Crystal & Space group & System & Theory & Remark & Result \\
\hline
YTh2H6 & Immm & spin-orbit: if heavy & the Boltzmann equation for a metal (on r2SCAN's electron-phonon coupling, with PBEsol's spin-orbit correction) & - & resistivity due to electron-phonon scattering at 300 K 10.43 μΩ cm; ρph(300 K) along the best-conducting direction (r2SCAN, SOC-corrected where applicable) 9.88 μΩ cm; ρ_max/ρ_min over directions (r2SCAN, SOC-corrected where applicable) 1.17; electron mean free path λ at 300 K (r2SCAN, with any SOC correction) 23.4 nm; Drude relaxation time at 300 K (r2SCAN, with any spin-orbit correction) 38.2 fs; electrical resistivity of a square nanowire 8 nm wide at 300 K (r2SCAN, with any SOC correction) 24.9 μΩ cm \\
tetragonal TaSiP & P4/nmm & spin-orbit: if heavy & the Boltzmann equation for a metal (on r2SCAN's electron-phonon coupling, with PBEsol's spin-orbit correction) & - & resistivity due to electron-phonon scattering at 300 K 53.74 μΩ cm; ρph(300 K) along the best-conducting direction (r2SCAN, SOC-corrected where applicable) 49.51 μΩ cm; ρ_max/ρ_min over directions (r2SCAN, SOC-corrected where applicable) 1.31; electron mean free path λ at 300 K (r2SCAN, with any SOC correction) 7.4 nm; Drude relaxation time at 300 K (r2SCAN, with any spin-orbit correction) 15.8 fs; electrical resistivity of a square nanowire 8 nm wide at 300 K (r2SCAN, with any SOC correction) 84.6 μΩ cm \\
Li3Mn4CoNi4Si4 & P-43m & - & phonons alone in PBEsol, with the spins held in order, at 300 K & - & resistivity due to electron-phonon scattering at 300 K 20.61 μΩ cm; phonon-limited electron mean free path at 300 K 9.3 nm \\
tetragonal ordered Hf0.5Zr0.5N & P4/mmm & spin-orbit: if heavy & the Boltzmann equation for a metal (on r2SCAN's electron-phonon coupling, with PBEsol's spin-orbit correction) & - & resistivity due to electron-phonon scattering at 300 K 15.19 μΩ cm; ρph(300 K) along the best-conducting direction (r2SCAN, SOC-corrected where applicable) 15.16 μΩ cm; ρ_max/ρ_min over directions (r2SCAN, SOC-corrected where applicable) 1.00; electron mean free path λ at 300 K (r2SCAN, with any SOC correction) 4.6 nm; Drude relaxation time at 300 K (r2SCAN, with any spin-orbit correction) 4.0 fs; electrical resistivity of a square nanowire 8 nm wide at 300 K (r2SCAN, with any SOC correction) 21.5 μΩ cm \\
rhombohedral ZrTiCN & R3m & spin-orbit: if heavy & phonons alone in r2SCAN, at 300 K & - & resistivity due to electron-phonon scattering at 300 K 15.42 μΩ cm; electron mean free path λ at 300 K (r2SCAN, with any SOC correction) 6.7 nm \\
tetragonal ScFeRh2 & P4/mmm & - & phonons alone in PBEsol, with the spins held in order, at 300 K & - & resistivity due to electron-phonon scattering at 300 K 26.02 μΩ cm; phonon-limited electron mean free path at 300 K 7.7 nm \\
tetragonal Sc4TiN5 & I4/m & spin-orbit: if heavy & phonons alone in r2SCAN, at 300 K & - & resistivity due to electron-phonon scattering at 300 K 21.19 μΩ cm; electron mean free path λ at 300 K (r2SCAN, with any SOC correction) 10.1 nm \\
Co3Be17Al4 & P-43m & spin-orbit: if heavy & phonons alone in r2SCAN, at 300 K & - & resistivity due to electron-phonon scattering at 300 K 32.59 μΩ cm; electron mean free path λ at 300 K (r2SCAN, with any SOC correction) 5.4 nm \\
rhombohedral Ti3W4C7 & R-3m & spin-orbit: if heavy & the Boltzmann equation for a metal (on r2SCAN's electron-phonon coupling, with PBEsol's spin-orbit correction) & - & resistivity due to electron-phonon scattering at 300 K 31.68 μΩ cm; ρph(300 K) along the best-conducting direction (r2SCAN, SOC-corrected where applicable) 22.10 μΩ cm; ρ_max/ρ_min over directions (r2SCAN, SOC-corrected where applicable) 10.84; electron mean free path λ at 300 K (r2SCAN, with any SOC correction) 21.7 nm; Drude relaxation time at 300 K (r2SCAN, with any spin-orbit correction) 39.3 fs; electrical resistivity of a square nanowire 8 nm wide at 300 K (r2SCAN, with any SOC correction) 55.1 μΩ cm \\
NaMn2Ge2 & I4/mmm & - & phonons alone in PBEsol, with the spins held in order, at 300 K & relaxed again to an a axis 6% shorter than its try's & resistivity due to electron-phonon scattering at 300 K 47.09 μΩ cm; phonon-limited electron mean free path at 300 K 5.6 nm \\
cubic Mg3Rh4Al & Im-3m & spin-orbit: if heavy & phonons alone in r2SCAN, at 300 K & - & resistivity due to electron-phonon scattering at 300 K 4.10 μΩ cm; electron mean free path λ at 300 K (r2SCAN, with any SOC correction) 25.0 nm \\
orthorhombic TaMo & Imma & spin-orbit: if heavy & the Boltzmann equation for a metal (on r2SCAN's electron-phonon coupling, with PBEsol's spin-orbit correction) & - & resistivity due to electron-phonon scattering at 300 K 7.54 μΩ cm; ρph(300 K) along the best-conducting direction (r2SCAN, SOC-corrected where applicable) 6.08 μΩ cm; ρ_max/ρ_min over directions (r2SCAN, SOC-corrected where applicable) 1.91; electron mean free path λ at 300 K (r2SCAN, with any SOC correction) 13.4 nm; Drude relaxation time at 300 K (r2SCAN, with any spin-orbit correction) 16.4 fs; electrical resistivity of a square nanowire 8 nm wide at 300 K (r2SCAN, with any SOC correction) 15.6 μΩ cm \\